DFT results

In the lab, Ca2SiO4 (larnite (β), P21/c) shows a density of 3.28 g/cm³ (measured specific gravity).
Task: estimate the r2SCAN result for Ca2SiO4 [C2, monoclinic].
Answer: energy above the ground-state hull 83 meV atom⁻¹, E_coh per atom 6.13 eV atom⁻¹ and D_calc 3.15 g/cm3